[DFT-r2SCAN] fcc Rh Σ9 (114)[1-10] symmetrical tilt grain boundary containing Ag, substituting for Rh, 0.82 solute atoms per nm²: minimum Ag-Rh distance = 2.74 angstrom, net atomic charge of the Ag solute from Bader analysis = 0.10 e, GB expansion along the plane normal, referenced to the clean GB = 0.02 angstrom